We ran DFT-PBEsol on Cu8Si [I4/mmm] and found that its density of states within about 0.2 eV of the Fermi level is 0.291 states/eV per atom, its shear modulus (Hill average) is 53.09 GPa, its Young's modulus (Hill average) is 144.2 GPa, its elastic constant C11 is 277.2 GPa, its elastic constant C12 is 87.08 GPa and its elastic constant C13 is 146.6 GPa.

When a neutral Zn vacancy (site 3 of 5) in Sr2IrZn7 [P-4m2] (30-atom cell, from the pure elements) is calculated with DFT-PBEsol, the defect formation energy is 1.1 eV.

When Ru3Co2(10-10) surface [P-3m1, #164] (d_slab = 9.1 Å) is calculated with DFT-PBEsol, the density of states within about 0.2 eV of the Fermi level is 1.291 states/eV per atom, the spin polarisation near the Fermi level is -3.09 % and the largest spin moment on one atom is 1.686 μB.

When the (100) surface of LaZnPO [P4/nmm] (10.0 Å film) is calculated with DFT-r2SCAN, the surface energy is 1.0 J/m².